Simulation summary

DFT-r2SCAN run on AuTaZn4 (P6/mmm) finished: crystallographic density Dx = 11.67 g/cm^3, average nearest-neighbor distance = 2.576 Å, lattice constant a = 4.226 Å, unit-cell parameter c = 5.880 Å, avg. NN distance at the Ta site (14 neighbors) = 2.835 Å
DFT-PBEsol run on ordered Ta0.5Nb0.5Mo2 (P-3m1) finished: volume = 16.0 A^3/atom